Computed values

Crystal, Symmetry, System, Functional, Remark, Result
CsRb2CdH5, I4/mcm, "Rb_i, reservoirs: phases into which the host would decompose", r2SCAN with HSE06 band edges, -, formation energy with Fermi level at valence band top (charge +1) -0.46 eV; formation energy with Fermi level at valence band top (charge 0) 3.12 eV
Be2Si2AsP3, C2, "vanadium on the Be site, under the most favorable growth conditions for the defect", r2SCAN with HSE06 band edges, further charges may be stable, formation energy with Fermi level at valence band top (charge +1) 0.84 eV; formation energy with Fermi level at valence band top (charge 0) 2.05 eV; formation energy with Fermi level at valence band top (charge -1) 4.04 eV